DFT results

| compound | symmetry | theory | remark | result |
|---|---|---|---|---|
| La₄SnSbS₂ | P2/m | r2SCAN+rVV10 | - | absorptive part of the interband relative permittivity at 3 eV 7.7; absorptive part of the interband relative permittivity at 5 eV 6.7 |
| LiBa$_{2}$GeH | P2$_{1}$/m | r2SCAN+rVV10 | - | electron effective mass m* 0.62 m_e |
| C$_{5}$H$_{7}$N$_{3}$O$_{4}$ | P$\bar{1}$ | r2SCAN+rVV10 | - | computed smallest valence-to-conduction band separation at the same k-point 3.36 eV |
| MnNbS4 | P2/m | r2SCAN+rVV10 | metallic, and in good metals electrons carry most of the heat | ratio of bulk to shear moduli (K/G) 1.82; speed of longitudinal sound waves 3.96 km s⁻¹; speed of sound (transverse waves) 2.23 km s⁻¹; average elastic wave velocity v$_{m}$ 2.48 km s⁻¹; θ$_{D}$ 273 K; minimal lattice thermal conductivity (k$_{min}$) 0.64 W m-1 K-1 |
| La5P4F | I4 | r2SCAN+rVV10 | - | density of states at the Fermi energy 0.33 per eV per atom |
| FeSnF4 | P21/c | HSE | - | computed smallest valence-to-conduction band separation at the same k-point 3.05 eV; computed band-gap energy (incl. SOC) 2.90 eV |
| Ta4V2Ge3C3 | C2/c | r²SCAN | - | N(E$_{F}$) with SOC 0.36 per eV per atom |
| NbCoRhIn | F$\bar{4}$3m | r²SCAN | - | net magnetic moment μ 0.50 Bohr magnetons per atom |